Computed values

| Compound | Space group | System | Theory | Remark | Surface energy σ [J m-2] |
|---|---|---|---|---|---|
| CdSnS$_2$ | P6$_3$mc, No. 186 | (11-20)-oriented surface, 4.0 Å slab | hybrid DFT (HSE06) | - | 0.16 |
| Cr$_4$SnS$_8$ | F-43m, No. 216 | (110)-oriented surface, 10.6 Å slab | DFT (r2SCAN) | - | 0.93 |
| SrLaSi$_4$ | I-4m2, No. 119 | (100)-oriented surface, 6.6 Å slab | DFT (r2SCAN) | - | 1.01 |
| Sc$_3$Pd$_7$ | C2/m, No. 12 | (100)-oriented surface, 14.1 Å slab | DFT (PBEsol) | - | 1.61 |
| CrAl$_3$ | P6$_3$/mmc, No. 194 | (0001)-oriented surface, 9.1 Å slab | WC | doubtful: it includes the strain energy of another functional's geometry | 1.24 |
| HfNb3C2N2 | Cm | (010) surface, 4.6 Å film | hybrid DFT (HSE06) | doubtful: it includes the strain energy of another functional's geometry | 3.06 |
| ScAg$_2$InO$_4$ | P-3m1, No. 164 | (11-20)-oriented surface, 8.1 Å slab | DFT (r2SCAN) | - | 1.11 |
| Ag$_3$Cu$_4$ | R-3m, No. 166 | (11-20)-oriented surface, 6.8 Å slab | EAM (force field) | - | 1.08 |
| 1T-PdSe$_2$ | - | (11-20)-oriented surface, 9.4 Å slab | PET-OMat-S (machine-learned potential) | - | 0.61 |
| Rh$_5$Ni$_4$ | I4/mmm, No. 139 | (001)-oriented surface, 5.5 Å slab | DFT (r2SCAN) | doubtful | 2.50 |
| LaPdZnGa$_2$ | I-4m2, No. 119 | (100)-oriented surface, 8.7 Å slab | SevenNet-0 (machine-learned potential) | - | 0.84 |
| ZnBi$_2$O$_6$ | P-31m, No. 162 | (11-20)-oriented surface, 10.9 Å slab | vdW-DF2 | doubtful: it includes the strain energy of another functional's geometry | 0.78 |
| Al$_4$N$_3$P | P3m1, No. 156 | (11-20)-oriented surface, 4.9 Å slab | DFT (r2SCAN) | - | 1.36 |
| Pt$_2$Au$_2$Cu$_3$ | P-1, No. 2 | (010)-oriented surface, 10.7 Å slab | hybrid DFT (HSE06) | doubtful: it includes the strain energy of another functional's geometry | 1.28 |
| Hf$_3$Zr$_2$C$_5$ | I4/mmm, No. 139 | (110)-oriented surface, 4.6 Å slab | HISS | doubtful: it includes the strain energy of another functional's geometry | 1.90 |
| TiVO4 | C2/m | (001) surface, 6.2 Å film | hybrid DFT (HSE06) | - | 0.60 |
| Ti3Ni3GeSi2 | P-62m | (10-10) surface, 21.0 Å film | vdW-DF2 | doubtful: it includes the strain energy of another functional's geometry | 2.08 |
| Sc$_2$InN | Cmcm, No. 63 | (001)-oriented surface, 9.0 Å slab | DFT (r2SCAN) | - | 1.07 |
| Ra$_2$AuO$_3$ | Immm, No. 71 | (001)-oriented surface, 13.4 Å slab | PET-MAD-S 1.6 (machine-learned potential) | - | 0.41 |
| K$_2$S$_3$ | Cmc2$_1$, No. 36 | (100)-oriented surface, 3.6 Å slab | PET-OMAD-S (machine-learned potential) | - | 0.30 |
| BaPt | P6$_3$/mmc, No. 194 | (11-20)-oriented surface, 10.0 Å slab | SCAN+rVV10 | - | 0.84 |
| ScHfSn | P4/nmm, No. 129 | (100)-oriented surface, 8.4 Å slab | DFT (r2SCAN) | - | 1.65 |
| Nb$_6$WPd | I4/mmm, No. 139 | (100)-oriented surface, 9.2 Å slab | DFT (r2SCAN) | - | 2.38 |
| MoPt$_3$ | I4/mmm, No. 139 | (100)-oriented surface, 7.7 Å slab | EAM (force field) | - | 2.18 |
| Mg3Hg2Se5 | I-4m2 | (100) surface, 8.5 Å film | r²SCAN+rVV10 | - | 0.48 |
| Sc$_6$Zn$_5$Sn | Cmmm, No. 65 | (010)-oriented surface, 14.2 Å slab | r²SCAN+rVV10 | - | 1.68 |
| SrHgSn | P6$_3$mc, No. 186 | (11-20)-oriented surface, 4.9 Å slab | DFT (PBEsol) | - | 0.78 |
| NbIr2Cu | I4/mmm | (100) surface, 7.9 Å film | PET-OMAD-S (machine-learned potential) | - | 2.81 |
| CoPt | R3m, No. 160 | (11-20)-oriented surface, 5.3 Å slab | DFT (r2SCAN) | - | 2.04 |
| La3Mn2N5 | Immm | (100) surface, 5.4 Å film | DFT (PBEsol) | not the ground state; doubtful: the cell's symmetry or starting geometry may have kept it from a lower structure | 1.86 |
| ZrIrPtZn | I-4m2, No. 119 | (100)-oriented surface, 8.2 Å slab | DFT (r2SCAN) | - | 2.21 |
| Rb$_2$TiCl$_4$Br$_2$ | I4/mmm, No. 139 | (101)-oriented surface, 11.7 Å slab | DFT (r2SCAN) | - | 0.08 |